Computed values

a mean-field microkinetic model on RPBE//rev-vdW-DF2 (worse than guessing on published processes) run on thermal Mo(PF₃)₆–SiH₃Cl ALD cycle for MoSi₂ on the Mo/Si-terminated (110) face of tetragonal MoSi₂, doses: 10 Pa for 2 s then 100 Pa for 10 s, with 5 s purges (remark: this model missed its lab check; no growth of MoSi2; that may be false, as this functional puts deposition too far uphill) finished: net Mo growth per cycle (100 °C) = 0.00 atoms/nm², net Si growth per cycle (100 °C) = 0.00 atoms/nm², net Mo growth per cycle (200 °C) = 0.00 atoms/nm², net Si growth per cycle (200 °C) = 0.00 atoms/nm², net Mo growth per cycle (300 °C) = 0.00 atoms/nm², net Si growth per cycle (300 °C) = 0.00 atoms/nm²